Calculated properties

According to transition-state theory on ωB97M-V//r²SCAN+rVV10, Mo(CO)6 adsorbed on a full inhibitor layer of hexafluoroacetylacetone (enol) (bound by Hhfac + NH2* → C5HO2F6* + NH3; 1.7 per nm²), less one molecule per cell, on amorphous Si3N4 film surface with NH2 and NH site densities of 4.3 and 4.3 nm⁻², respectively (cell footprint 1.16 nm²) (remark: not checked against measurements; one patch of a glass that a learned potential made; the slab has a lower form; with estimated vibrations) has a Arrhenius activation energy of molecular desorption (250 °C) of 0.68 eV, a log10 of the rate constant of molecular desorption in s⁻¹ (150 °C) of 8.3, a log10 of the rate constant of molecular desorption in s⁻¹ (250 °C) of 9.9 and a log10 of the rate constant of molecular desorption in s⁻¹ (350 °C) of 10.9.
According to transition-state theory on rev-vdW-DF2//r²SCAN+rVV10, tricarbonyl(cycloheptatriene)molybdenum adsorbed on a full inhibitor layer of bis(dimethylamino)dimethylsilane (bound by SiMe2(NMe2)2 + H* → SiC4H12N* + C2H7N; 2.1 per nm²), less one molecule per cell, on amorphous SiO2 surface with an OH density of 4.1 nm⁻² (cell footprint 1.45 nm²) (remark: not checked against measurements; one patch of a glass that a learned potential made; the reference layer relaxed to a lower form; the slab has a lower form; with estimated vibrations) has a Arrhenius activation energy of molecular desorption (250 °C) of 0.61 eV, a log10 of the rate constant of molecular desorption in s⁻¹ (150 °C) of 10.6, a log10 of the rate constant of molecular desorption in s⁻¹ (250 °C) of 12.0 and a log10 of the rate constant of molecular desorption in s⁻¹ (350 °C) of 13.0.
According to transition-state theory on HSE06-D3(BJ)//r²SCAN+rVV10, WF6 adsorbed on a full inhibitor layer of aniline (bound by aniline + OH* → C6H6N* + H2O; 4.5 per nm²), less one molecule per cell, on amorphous Al2O3 surface with an OH density of 7.2 nm⁻² (cell footprint 1.11 nm²) (remark: not checked against measurements; one patch of a glass that a learned potential made; the slab has a lower form; with estimated vibrations) has a Arrhenius activation energy of molecular desorption (400 °C) of 0.63 eV, a log10 of the rate constant of molecular desorption in s⁻¹ (250 °C) of 11.7 and a log10 of the rate constant of molecular desorption in s⁻¹ (400 °C) of 13.0.
According to transition-state theory on rev-vdW-DF2//r²SCAN+rVV10, MoCl5 adsorbed on a full inhibitor layer of butylphosphonic acid (bound by BuPO3H2 → PC4H10O3* + ½ H2; 5.7 per nm²) on bare Ru(0001) (1.57 nm² cell) (remark: not checked against measurements; each molecule is taken to wait as the bound ion; the adsorbed precursor is ionized, so this holds only at about one per cell; the reference layer relaxed to a lower form; with estimated vibrations) has a Arrhenius activation energy of molecular desorption (400 °C) of 1.44 eV, a log10 of the rate constant of molecular desorption in s⁻¹ (250 °C) of 2.9, a log10 of the rate constant of molecular desorption in s⁻¹ (400 °C) of 6.1 and a log10 of the rate constant of molecular desorption in s⁻¹ (550 °C) of 8.0.
According to transition-state theory on optB88-vdW//r²SCAN+rVV10, tricarbonyl(cycloheptatriene)molybdenum adsorbed on a full inhibitor layer of acetylacetone (enol) (bound by Hacac → C5H7O2* + ½ H2; 2.7 per nm²) on bare W(110) (1.48 nm² cell) (remark: not checked against measurements; with estimated vibrations) has a Arrhenius activation energy of molecular desorption (250 °C) of 0.64 eV, a log10 of the rate constant of molecular desorption in s⁻¹ (150 °C) of 10.3, a log10 of the rate constant of molecular desorption in s⁻¹ (250 °C) of 11.8 and a log10 of the rate constant of molecular desorption in s⁻¹ (350 °C) of 12.8.